Calculated properties

[r2SCAN] InGa5PBi5 [Pmm2]: formation energy = -0.04 eV per atom
[rVV10] Bi2CaS4 [No. 166]: calculated smallest direct gap = 1.006 eV
[r²SCAN+D3(BJ)] Sn3S2Se4 [Cm], +1% biaxial strain in the (001) plane (remark: without LO-TO splitting): highest zone-center phonon frequency = 305 cm⁻¹
[PBEsol] Cd2HgMgO4 [No. 160]: formation energy = -1.19 eV per atom
[rVV10] S5SeW2Zr [No. 8], at 6 GPa (remark: without LO-TO splitting): highest zone-center phonon frequency = 420 cm⁻¹
[r²SCAN+D3(BJ)] shirokshinite (F2KMg2NaO10Si4): calculated smallest direct gap = 6.140 eV
[r2SCAN] BiGaO3 [Pcca], +1.2% uniaxial strain along [001] (remark: without LO-TO splitting): highest zone-center phonon frequency = 738 cm⁻¹
[PBEsol] Cl4I2Rb2Te [No. 139], at 4.5 GPa: lowest optical phonon at the zone centre (negative if imaginary) = -47.91 cm⁻¹, mean electronic relative permittivity = 5.440, long-wavelength refractive index (mean over directions) = 2.332, birefringence (extraordinary less ordinary index) = 0.426